First-principles data

| Compound | Space group | System | Functional | Remark | Result |
|---|---|---|---|---|---|
| PtAl2 | Fm-3m | fluorite-type structure, in shear on (111) along [-1-12], other stresses relaxed | RPBE | past the first instability in r2SCAN | true shear stress (at 10.5% shear strain) 2.26 GPa; true shear stress (at 12.1% shear strain) 2.33 GPa; true shear stress (at 13% shear strain) 2.31 GPa; true shear stress (at 14% shear strain) 2.23 GPa; true shear stress (at 17.5% shear strain) 1.33 GPa |
| polar Pca2₁ phase of ZrO2 with 12.5 cat.% Ti | - | (111) film at +2% biaxial strain, one quasi-random Zr28Ti4O64 cell, uniform polarization reversal through the tetragonal structure | DFT (LDA) | not checked against measurements; the polar phase is strongly distorted | switching barrier 28.9 meV per formula unit; energy of the reversed state relative to the start, with the dopants left in place 7.8 meV per formula unit; spontaneous polarization (half the charge switched along c) 48.3 μC/cm² |
| wurtzite ZnO | P6_3mc | P atom occupying an O lattice site (P(O)), net spin 1 μB at charge +2 and 0 μB at charge +1 | DD-r2SCAN | one charge is never the lowest (negative U); such values missed their lab check | relaxation energy (charge +2, from the geometry of charge +1) 0.94 eV; Huang Rhys factor (charge +2, from the geometry of charge +1) 51; effective phonon energy (charge +2, along the +2/+1 configuration coordinate) 15 meV; relaxation energy (charge +1, from the geometry of charge +2) 0.92 eV; Huang Rhys factor (charge +1, from the geometry of charge +2) 50; effective phonon energy (charge +1, along the +2/+1 configuration coordinate) 15 meV |
| MFM capacitor at 0 V (ferroelectric: tetragonal P4mm PbZr0.5Ti0.5O3 (001), both electrodes: Ni (001)) | - | 17 cation planes thick, ending in PbO, ordered alloy, fcc Ni strained to fit the film, single domain | PBEsol on r2SCAN+rVV10 geometries | the same calculation in HSE06 missed its lab check; an interface reacted | electron barrier (interface that the polarization points away from) 1.07 eV; electron barrier (interface that the polarization points toward) 0.90 eV; hole barrier (interface that the polarization points away from) 1.32 eV; hole barrier (interface that the polarization points toward) 1.48 eV |
| α-cristobalite SiO2(101) slab terminated by 2.4 OSiMe3 per nm² and 2.4 OH per nm² | - | recoil ejection of OH from the surface, kick along the outward normal to the group OH as a whole, which has 1 O-Si bond to the surface and whose O lies 4.38 Å below the highest atom, 1.63 nm² cell at 0 K, one trajectory after a recoil of 7.402 eV | r2SCAN molecular dynamics | - | force pulling the OH back (at 6.15 fs) 4.67 eV/Å; force pulling the OH back (at 13.6 fs) 3.70 eV/Å; force pulling the OH back (at 22.52 fs) 2.03 eV/Å; force pulling the OH back (at 34.52 fs) 1.01 eV/Å; force pulling the OH back (at 49.52 fs) 0.65 eV/Å; force pulling the OH back (at 67.52 fs) 0.30 eV/Å |
| NH2/H-terminated AlN(10-10) (one NH2 per surface Al, one H per surface N) | - | reaction N-AlCl2* + NH3 + NH3 → N-AlCl(NH2)* + NH3·HCl (co-reactant's ligand exchange; following N-H* + AlCl3 → N-AlCl2* + HCl; the grafted Al is bonded to one N and two NH2 of the surface), 0.93 nm² cell | rev-vdW-DF2//r2SCAN+rVV10 | not checked against measurements | co-adsorption energy of both molecules before reaction (negative if bound) -0.85 eV |
| PH3 adsorbed on GaAs(110), with one OH on each top Ga and one H on each top As | - | coverage 0.74 per nm², intact | rev-vdW-DF2//r2SCAN+rVV10 | not checked against measurements; the surface is metastable, as it has a lower form | adsorption energy (negative if bound) -0.29 eV |
| TiO2 (anatase, 32 f.u.) with 2 of the Ti sites occupied by Al and 1 of the O sites vacant | - | lowest arrangement found, stress-free, space group C2/m | r2SCAN+rVV10 | not checked against measurements | theoretical band gap 2.65 eV |
| isolated slab with 6 metal-atom layers built from bulk P21/c HfO2 in the (111) orientation | - | bare, doped with 2 Gd for Hf and 1 O vacancy per 49 Å² cell, dopants in the outermost cation layer | LDA on r2SCAN+rVV10 geometries | the same calculation in r2SCAN+rVV10 missed its lab check | segregation energy from the film's middle (negative if favorable) -1.077 eV per Gd |
| bare (10-10) surface of GaN | - | ordered monolayer of the thiol C10H5F17S (R-SH → RS* + H*, R = 1H,1H,2H,2H-perfluorodecyl, H* on a surface anion), 2.43 molecules per nm², 2 per cell | BEEF-vdW on rev-vdW-DF2 geometries | not checked against measurements | reaction energy per molecule (from the uncoated surface and the gas, negative if favourable) -3.36 eV |
| zinc-blende AlP | - | Fe atom occupying an Al lattice site (Fe(Al)), neutral, 5 unpaired electrons | r2SCAN + T-matrix and Boltzmann transport | this method missed its lab check; leaves out scattering by the defect's spin or reorientation | threshold defect concentration (lowering the lattice thermal conductivity at 300 K by 10%) 1.3e+19 cm⁻³; threshold defect concentration (lowering the lattice thermal conductivity at 300 K by 50%) 1.8e+20 cm⁻³ |
| amorphous In-Ga-Zn oxide (In:Ga:Zn = 3:1:1) | - | O atom (bonded to 1 In and 2 Ga; 2.83 Å from the defect) at an O vacancy holding one H (charge -1; as H on metal; the missing O was bonded to 3 In and 1 Zn; nearest metals In at 2.0 Å, Zn at 2.2 Å, In at 2.3 Å, In at 2.3 Å and Ga at 3.0 Å) | DFT-r2SCAN | such values missed their lab check; a learned potential made the glass; it may ionize in a larger cell; metals trap two of the electrons, and in HSE06 such forms are almost never as stable as charge +1; includes a lasting rearrangement of the glass | quadrupole coupling C_Q of ¹⁷O 4.49 MHz; field-gradient asymmetry η 0.27 |
| amorphous GeSe2 | - | reaction Ge-Se + H2O → Ge-OH + H-Se of one molecule with one Ge-Se bond, at one 2.34 Å bond picked for a low transition state, with the attacked Ge bonded to 4 Se, and the leaving Se to 2 Ge at an angle of 103° to the bond | PBE0-D3(BJ) on r2SCAN+rVV10 geometries | a learned potential made the glass | theoretical gap of the cell at Γ (before the molecule comes) 2.39 eV; theoretical gap of the cell at Γ (with the molecule beside it, before it reacts) 2.35 eV; theoretical gap of the cell at Γ (in the product) 2.34 eV |
| atomic H adsorbed on Si-terminated CoSi2(111) precovered with 6.1 Si per nm² | - | 1.49 nm² cell | RPBE//rev-vdW-DF2 | the same calculation in rev-vdW-DF2 missed its lab check on clean surfaces; the surface itself rearranges | formation energy (against H2(g)) -0.43 eV |
| HfNCl3* → HfCl3* + N* on the Hf/N-terminated HfN(100) surface | - | - | optB88-vdW//rev-vdW-DF2 | the same calculation in rev-vdW-DF2 missed its lab check; the saddle has no imaginary mode on a rigid slab; the barrier may be too low, as DFT didn't follow the whole path | activation barrier from the adsorbed reactant 3.76 eV |
| reconstructed, initially clean β-Si3N4(0001) surface with 18.7 adsorbed H atoms per nm² | - | reaction H(g) → H(surface), 1.50 nm² cell | r2SCAN+rVV10 | not checked against measurements; a rebuilt layer, which a real surface needn't reach; its edge-sharing tetrahedra may be unusually reactive | mean reaction energy (from zero up to this coverage) -3.08 eV |
| glassy Ga2O3 | - | O atom (bonded to 3 Ga at 1.85 to 2.02 Å), defect-free, quenched sample 5 | DFT-r2SCAN | such values missed their lab check; a learned potential made the glass | quadrupole coupling C_Q of ¹⁷O 6.05 MHz; field-gradient asymmetry η 0.27 |
| reaction MoHCp2* → MoH(Cp)* + (Cp)* on Mo/N-terminated β-Mo2N(001) | - | - | harmonic transition-state theory on rev-vdW-DF2 | this method missed its lab check on barriers; an adsorbate's ring lies on the surface, and has nearly left its metal; no saddle, as the path falls straight to the products | log10 of the forward rate constant in s⁻¹ (200 °C) 12.3; log10 of the forward rate constant in s⁻¹ (300 °C) 12.4; log10 of the forward rate constant in s⁻¹ (400 °C) 12.5 |
| ferroelectric orthorhombic HfO2 | - | Ta atom occupying a Hf lattice site (Ta(Hf)), charge -2, spin 1/2, about C1 symmetry | DD-PBE0 on HSE06 geometries | this charge is never the stable one; the electron may be partly the host's own | net spin on all the Hf atoms 0.12 electrons; net spin on all the O atoms 0.26 electrons; net spin on all the Ta atoms 0.63 electrons |
| gas-phase addition MoO2(acac)2 + Si2H6 → Mo(SiH3O)2(acac)2 | - | acac: acetylacetonate | PW6B95-D3(BJ)//ωB97X-D3(BJ) | not checked against measurements | reaction enthalpy at 298 K -230.7 kJ/mol |
| zinc blende Zn0.67Mg0.33O doped with Ge on 4.17% of cation sites, charge-compensated by cation vacancies on 4.17% of cation sites | - | stress-free, one quasi-random Zn28Mg16Ge2O48 cell | r2SCAN+rVV10 | not checked against measurements | energy relative to the wurtzite phase 43.9 meV per formula unit |
| a Si dangling bond (backed by two Si and one O) with Sb in place of the Si near the interface of HfO2 on Si(001) | - | 0.6 Å into the Si from interface 2, the lower (001) face of Si against HfO2 | DFT-HSE06 | one site in one model; one charge is only metastable; this method missed its lab check | transition level above valence band of Si (0/-1) 1.26 eV; transition level above valence band of Si (0/-2) 1.18 eV |
| hydroxylated α-Al2O3(0001), with 15.3 bridging OH per nm² | - | band of the Mo-O stretch of O bonded to Al and Mo (one mode per cell) at the reacting site after the step O-MoF5* + H2O → O-MoF4(OH)* + HF (earlier: MoF6 binds at O-H and loses F as HF), 1.4 nm² cell | r2SCAN+rVV10 | the product may have lower forms | mean length of the stretching bonds 1.752 Å; Cartesian force constant between the bond's two atoms (along the bond) 33.7 eV/Å²; share of the named motion in the band 77 % |
| interstitial oxygen close to the interface of amorphous Al2O3 with the (001) face of In2O3 in the bixbyite structure | - | 0.4 Å into the amorphous Al2O3 from interface 2, bonded to 2 Al + 1 In at charge +2, bonded to 4 Al at charge -2 | DFT-r2SCAN | one site in one model; the defect moves or rebonds away from this site; its depth differs with its charge; the same calculation in HSE06 missed its lab check | effective correlation energy U (charge 0) 1.21 eV; effective correlation energy U (charge -1) 0.19 eV |
| clean m-ZrO2(-111) | - | C atom (in C2H6N; bonded to 3 H and N; C-N 1.43 Å) of reacted Zr(NMe2)4 (split into C6H18N3Zr (on O and Zr) and C2H6N (on Zr)), coverage 0.75 per nm² | HSE06 ΔSCF on r2SCAN+rVV10 geometries | not checked against measurements; other products may be lower | core-level C 1s binding-energy shift (relative to C bonded to 3 H and N in gaseous Zr(NMe2)4, a mean over 8 such atoms) -0.55 eV |
| adsorbate-free Cu(111) | - | surface Cu atom (bonded to H and 9 Cu; level with the adsorbate-free surface's top heavy atom; one of 3 alike) beside the adsorbed product of the step SiHMe3 → SiMe3* + H*, coverage 1.14 per nm² | PBEsol ΔSCF on r2SCAN+rVV10 geometries | its lab check passed, but had no case like this; the product may have lower forms | core-level Cu 2p3/2 binding energy (from the Fermi level, calibrated to one measured line) 932.73 eV; core-level Cu 2p3/2 binding-energy shift (relative to the substrate's own line) -0.08 eV |
| amorphous InGa3Zn2O8 capped with amorphous Al2O3 | - | In atom (bonded to 7 O at 2.19 to 2.47 Å; bonded to the added O; 5.4 Å into the amorphous InGa3Zn2O8 from the other interface) at interstitial O (charge -2; 6.5 Å into the amorphous InGa3Zn2O8 from the interface) in a stack | PBEsol ΔSCF on HSE06 geometries | atoms' shifts narrowly missed their lab check; one small model of the interface; includes a wider rearrangement of the stack; atoms move off their sites | core-level In 3d binding-energy shift (relative to the mean line inside the amorphous InGa3Zn2O8 without the defect) -0.31 eV; initial-state part of the In 3d shift (relative to the mean line inside the amorphous InGa3Zn2O8 without the defect) -0.33 eV; final-state (screening) part of the In 3d shift (relative to the mean line inside the amorphous InGa3Zn2O8 without the defect) 0.02 eV |
| diamond cubic Si | Fd-3m | Cr–B defect pair (Cr(i)–B(Si)), charge 0, C3v symmetry | PBEsol at r2SCAN's lattice | further local modes may be missing | bond length B-Si (the shortest at the defect, 64-site cell, one k-point) 2.063 Å |
| Ni3Si | Pm-3m | vacancy-mediated Nb diffusion, on Ni's site, paired with a vacancy of Ni | RPBE on r2SCAN geometries | not checked against measurements; an upper bound; activation energies built on it missed their lab check | migration barrier (in all three dimensions) 0.88 eV; top of the highest hop in which the guest moves (above the lowest guest-vacancy pair) 0.30 eV |
| Ni3Al | Pm-3m | I migration by the interstitial mechanism, at rest I takes a site of Al and pushes that atom out, under 1 bar each of HI and H2, as if the solution stayed dilute and no compound formed | PBEsol + harmonic transition-state theory on rescaled r2SCAN geometries and vibrations | not checked against measurements; run without spin, though r2SCAN would give the crystal moments; the lowest interstitial has a host atom off its site, which may take a high barrier to reach; in the undisturbed crystal it would dissolve less, bind to vacancies much more strongly and perhaps move faster; the small cell strains the interstitial, raising its energy; the small cell strains the saddle, raising its energy; one saddle of the network is mostly a move of host atoms, with an assumed prefactor; reaching this path from the most stable site may cost more | log10 of the permeability in atoms/(m s) (100 °C) -77.8; log10 of the permeability in atoms/(m s) (400 °C) -35.6; log10 of the permeability in atoms/(m s) (800 °C) -16.1 |
| zinc-blende InP | - | Sn–C defect pair (Sn(In)–C(P)), charge 0, C3v symmetry | RPBE at r2SCAN's lattice | - | bond length C-Sn (at the defect, 64-site cell, one k-point) 2.202 Å |
| Al/W co-substituted Pca2₁ HfO2 (Al on 12.5% of cation sites, W on 6.25% of cation sites) | - | stress-free, one quasi-random Hf26Al4W2O64 cell, single domain, axis 1 the long one and 3 along the polarization as counted from fluorite | r2SCAN+rVV10 | not checked against measurements | piezoelectric constant d33 -3.3 pm/V; piezoelectric constant d31 -14.6 pm/V; piezoelectric constant d32 -2.3 pm/V; piezoelectric constant d15 -13.4 pm/V; piezoelectric constant d24 6.4 pm/V; piezoelectric constant d33,f of a clamped film (along c) -5.85 pm/V |